Simulation summary

Formula  Symmetry  Case  Functional  Strain normal to the (0001) plane [%]
trigonal LuO3Y  P3m1, trigonal  (0001) biaxial strain, ε = +3%  PBE  -3.254
hexagonal C3HfNb4  P6_3/mmc, hexagonal  (0001) biaxial strain, ε = +3%  PBEsol  -1.884
trigonal MoS2Se2W  P3m1, trigonal  (0001) biaxial strain, ε = +3%  PBE+D3(BJ)  -1.054
1T-PtSe2  -  (0001) biaxial strain, ε = +1.5%  PBE+D3(BJ)  -1.980
TiSeTe  P-6m2  -1.5% biaxial strain in the (0001) plane  rev-vdW-DF2  1.366
hexagonal BaO3Re  P6_3mc, hexagonal  (0001) biaxial strain, ε = -2%  PBEsol  0.161
hexagonal La2O2S  -  (0001) biaxial strain, ε = +1.5%  PBE  -1.278
trigonal AlGaN4Sc2  P3m1, trigonal  (0001) biaxial strain, ε = +1.6%  PBEsol  -1.905
TiAs  P63/mmc  -1% biaxial strain in the (0001) plane  PBE  0.932
rhombohedral ClLi4P  R-3m, rhombohedral  (0001) biaxial strain, ε = -1.5%  PBEsol  0.595
rhombohedral Bi2FeO6Ru  R3, rhombohedral  (0001) biaxial strain, ε = -1%  PBEsol  1.997
15R-CSi  -  (0001) biaxial strain, ε = -0.5%  r2SCAN  0.089
hexagonal AlC2Mo3  P6_3/mmc, hexagonal  (0001) biaxial strain, ε = +1.2%  r2SCAN  -0.986
trigonal ordered W0.5Mo0.5N  P-3m1, trigonal  (0001) biaxial strain, ε = -1.5%  PBE  0.941
trigonal Ag6Se5Te  P3m1, trigonal  (0001) biaxial strain, ε = -1.5%  PBE  1.021
BiAlO3  R3m  -3% biaxial strain in the (0001) plane  PBE  0.812
trigonal ordered In0.75Ga0.25N  P3m1, trigonal  (0001) biaxial strain, ε = -0.5%  PBEsol  0.346
1T-PdTe2  -  (0001) biaxial strain, ε = -3%  PBEsol  3.683
WZ AsIn  -  (0001) biaxial strain, ε = +1%  PBEsol  -0.559
hexagonal Al3NdNiPd  P6_3/mmc, hexagonal  (0001) biaxial strain, ε = -1.5%  PBEsol  0.948
hexagonal Mo3ReS8  P-6m2, hexagonal  (0001) biaxial strain, ε = +1.5%  PBE+D3(BJ)  -0.616
rhombohedral Ni3Ru2Si8Ta2  R3m, rhombohedral  (0001) biaxial strain, ε = +1%  PBEsol  -1.069
trigonal CoRh  P3m1, trigonal  (0001) biaxial strain, ε = +2.4%  PBEsol  -1.529
rhombohedral Na2O6SnW  R-3, rhombohedral  (0001) biaxial strain, ε = -1.5%  PBEsol  1.252
trigonal ClPZr  P3m1, trigonal  (0001) biaxial strain, ε = -1.6%  PBE+D3(BJ)  0.666
δ-MoN  P6_3mc, hexagonal  (0001) biaxial strain, ε = +0.75%  r2SCAN  -0.452
trigonal Ga3In9S5Se6Te  P31m, trigonal  (0001) biaxial strain, ε = -3%  PBE+D3(BJ)  1.733
Ti2S3Se  P3m1  -0.8% biaxial strain in the (0001) plane  PBE+D3(BJ)  0.369
trigonal CoCu2Ni  P3m1, trigonal  (0001) biaxial strain, ε = -1.6%  PBEsol  1.017
rhombohedral B6N5P  R3, rhombohedral  (0001) biaxial strain, ε = -3.6%  PBEsol  0.631
WMoS4  P-6m2  -1.5% biaxial strain in the (0001) plane  PBE+D3(BJ)  0.521
hexagonal LuNbSe4  P-6m2, hexagonal  (0001) biaxial strain, ε = -1%  PBE+D3(BJ)  0.722